First-principles data

1. bare (0001) face of beta-Si3N4, O atom (bonded to C, and to Si of the surface) of intact adsorbed CO, coverage 0.67 × 10¹⁴ cm⁻²: HSE06 ΔSCF on r2SCAN+rVV10 geometries (remark: not checked against measurements; the surface is metastable, as it has a lower form; less sure, as electrons probably drifted into a level that the hole pulls down) core-level O 1s binding-energy shift (relative to O bonded to C in gaseous CO) -4.00 eV
2. amorphous SiO2 on β-Ga2O3(010), O atom (bonded to 2 Si at 1.61 to 1.62 Å with an angle of 140°; 6.2 Å into the amorphous SiO2 from the interface) in a stack: r2SCAN ΔSCF on HSE06 geometries (remark: atoms' shifts narrowly missed their lab check; one small model of the interface; includes this model's interface dipole) core-level O 1s binding-energy shift (relative to the mean line inside the β-Ga2O3) 1.06 eV
3. InGaZnO4 (amorphous), O atom (neighbours Zn at 1.85 Å (which has 3 O), Zn at 1.97 Å (5 O), In at 2.09 Å (5 O); 2.97 Å from the defect) at an O vacancy (charge +2; the missing O was bonded to 2 In, 1 Ga and 1 Zn; nearest metals Zn at 2.5 Å, In at 2.5 Å, Ga at 2.7 Å, In at 2.8 Å and Zn at 3.1 Å): HSE06 ΔSCF on r2SCAN geometries (remark: not checked against measurements; a learned potential made the glass; without the cell's charged background, about 0.2 eV higher per unit of positive charge) core-level O 1s binding-energy shift (relative to its element's mean in the defect-free film) -0.33 eV
4. amorphous SiO2 on amorphous InGaZnO4, O atom (bonded to 2 Ga at 1.84 to 1.85 Å and 1 In at 2.37 Å; 1.9 Å from the defect's centre; 3.8 Å into the amorphous InGaZnO4 from the interface) at a Ga vacancy with added H (charge 0; 2.8 Å into the amorphous InGaZnO4 from the interface) in a stack: PBEsol ΔSCF on HSE06 geometries (remark: atoms' shifts narrowly missed their lab check; one small model of the interface; includes a wider rearrangement of the stack) core-level O 1s binding-energy shift (relative to the same atom without the defect) -0.83 eV, initial-state part of the O 1s shift (relative to the same atom without the defect) -0.62 eV, final-state (screening) part of the O 1s shift (relative to the same atom without the defect) -0.21 eV